First-principles data

crystal & symmetry & case & functional & remark & result \\
\hline
Pb$_8$SSe$_6$Te & No. 65 & neutral Se vacancy defect (v$_{Se}$) (site 2 of 2), 32-atom host supercell, chemical potentials taken from the elemental phases & LDA & doubtful: it includes the strain energy of another functional's geometry & energy of formation 2.5 eV \\
Ni$_3$Au$_2$In$_2$ (0001) & No. 166 & 20.0 Å slab & GGA-PBEsol & - & electronic DOS in a window of about ±0.2 eV centered on the Fermi energy 0.554 states/eV per atom \\
MnFe$_3$PtNi$_3$ & No. 44 & - & GGA-PBEsol & - & electronic DOS in a window of about ±0.4 eV centered on the Fermi energy 1.083 states/eV per atom; spin polarization near the Fermi level 3.81 %; highest spin magnetic moment among all atomic sites 2.654 Bohr magnetons \\
Sr$_4$Zn & No. 139 & substitutional Cu on the Zn site (Cu$_{Zn}$), 1 out of 5 & HSE & - & energy of substitution 0.5 eV \\
Sr$_2$Cu & No. 140 & - & PET-MAD-S 1.6 (machine-learned potential) & - & average volume per atom 36 A^3/atom \\
SrRuIrSi2 & I-4m2 & - & MACE-MPA-0 (machine-learned potential) & - & lowest zone-centre optic mode frequency (negative when imaginary) 114.3 cm⁻¹ \\
Al$_4$ZrTiO$_{10}$ & No. 38 & neutral Al vacancy defect (v$_{Al}$) (site 1 of 2), 48 atoms per supercell & r²SCAN & - & total spin magnetic moment of the cell 3 Bohr magnetons; highest spin magnetic moment among all atomic sites 0.726 Bohr magnetons \\
Pd5SnSe2 & - & neutral Se-on-Sn antisite in a sheet, 32-atom cell, from the pure elements & r²SCAN & - & energy of formation 2.4 eV \\